Calculated properties

Task: estimate the PBE result for GaAlNAs (No. 25).
Answer: volume 16.6 Å³ per atom

Task: estimate the MACE-MPA-0 (machine-learned potential) result for PtCuAl2 (No. 10) (+1.5% biaxial strain parallel to (001)).
Answer: volume 14.5 Å³ per atom

Q: What does PET-OMat-S (machine-learned potential) give for Ti3TaAl8 (No. 44) (-2% biaxial strain parallel to (010))?
A: The volume is 15.6 Å³ per atom.

Q: What does revPBE give for Sn2CGe (No. 115)?
A: The density of states within about 0.2 eV of the Fermi level is 0.184 states/eV per atom and the mean Fermi velocity is 3.791 10⁵ m/s.